Compound & Space group & System & Method & Remark & Result \\
\hline
Cl6 Mn1 Rh1 & C2, No. 5 & ++− spin pattern & BEEF-vdW & - & maximum local spin moment 3.789 μ_B; energy difference ΔE with respect to the FM-initialised solution 0.553 meV per Mn atom \\
Cu1 F2 O3 W1 & P2$_{1}$/m, No. 11 & 4 GPa & r2SCAN meta-GGA & - & maximum local spin moment 0.742 μ_B \\
Cs2LiCrBr6 & P-3m1 & spins parallel & HSE06 hybrid DFT & - & maximum local spin moment 3.023 μ_B \\
TlCoCl3 & P63/mmc & spins parallel & HSE06 hybrid DFT & - & maximum local spin moment 2.627 μ_B \\
Cr1 F5 Mg1 & C2/c, No. 15 & lattice fixed to that of MnCrF$_{5}$ & DFT (PBEsol) & - & maximum local spin moment 2.803 μ_B \\
Cr1 Cs2 F6 Li1 & P$\bar{3}$m1, No. 164 & - & PBEsol+SOC & - & maximum local spin moment 2.778 μ_B; magnitude of the largest atomic orbital magnetic moment 0.032 μ_B \\
Cl3 F1 Mn1 Tl2 & Immm, No. 71 & - & DFT-LDA & not the ground state & maximum local spin moment 4.430 μ_B \\
ordered Ba$_{0.5}$Sr$_{0.5}$FeO$_{3}$ & P4/mmm, No. 123 & ++− spin pattern & WC & - & maximum local spin moment 2.758 μ_B \\